First-principles data

At the DFT (r2SCAN) level, TiAgIn (space group Cmcm) shows a field gradient Vzz (In) of -11.2 ×10²¹ V/m², a field gradient's asymmetry (In) of 0.83, a quadrupole coupling size (In) of 208 MHz and a highest NQR line (In) of 32.7 MHz.
At the r2SCAN+rVV10 level, KHg(CN)₂I (space group Cmcm) shows a formation energy of -0.13 eV/atom.
According to DFT (r2SCAN), Ag₃AuZn₄ (space group I4/mmm) has a states at the Fermi level of 0.22 per eV per atom.
According to DFT (r2SCAN), LuAlO3 (space group P63/mmc) has a mean Bader basin volume (Lu) of 11.2 Å³, a mean Bader basin volume (Al) of 3.7 Å³ and a mean Bader basin volume (O) of 13.9 Å³.
At the DFT (r2SCAN) level, Mg11Cu4Zn9 (space group Cmmm) shows a mean Bader charge (Mg) of 1.53 e, a mean Bader charge (Cu) of -1.50 e and a mean Bader charge (Zn) of -1.20 e.
At the r2SCAN+U shifted to the HSE06 gap level, Sc₂CrSbO₈ (space group Cmmm) shows a calculated onset above band gap of 0.30 eV, an onset of direct absorption at 10 per μm of 2.33 eV, a direct absorption at 589 nm of 3.0 per μm and an efficiency of an ideal solar cell 0.5 μm thick by direct absorption of 21.1 %.
At the DFT (r2SCAN) level, Ta₆Fe₅Co (space group Immm) shows a calculated band gap with spin-orbit coupling of 0.00 eV.
At the r2SCAN+U level, AgZnCrF₆ (space group P3̄1c) shows an electron density of states mass of 0.40 m_e, an effective density of conduction states at 300 K of 6.4e+18 per cm³, a distance to the next conduction band of its spin of 0.29 eV, a distance to the conduction bottom of the other spin of 0.09 eV, a hole mass of 7.7 m_e and a hole density of states mass of 7.8 m_e.